{"formula": "the reaction Al(N(CH3)2)Cl* → AlCl* + N(CH3)2* on Al/Ir-terminated IrAl(110)", "xc": "rev-vdW-DF2", "remark": "this method puts whole depositions too far uphill", "ΔE of reaction with adsorbates at infinite separation [eV]": 0.51}